RbSrSbCl₆ [No. 149] was studied in HSE, where its calculated band gap equals 4.5 eV.